Computed values

Al4Sc4Y5 in C2/m by r²SCAN => net magnetic moment 0.00 μB/atom